Simulation summary

With r2SCAN meta-GGA, we obtain for KIrF₅ [C2/c] a computed band gap of 0.89 eV.
With HSE06 with spin-orbit coupling, we obtain for AgInTe₂ [I4̄2d] a HSE06 band gap including spin-orbit coupling of 0.86 eV, a spin-orbit split-off energy ΔSO (HSE06) of 0.793 eV, a VB-edge spin splitting Δv from HSE06 of 3 meV, a Rashba spin-orbit coupling parameter at the top of the valence band in HSE06 of 0.23 eV Å, a fraction of the valence-band-edge spin texture along a single axis (HSE06) of 50 % and an overall weight of one spin axis in the VB-edge spin texture with the HSE06 hybrid functional of 50 %. As measured, AgInTe2 (I-42d) has a band gap of 0.97 eV (chalcopyrite, 300 K).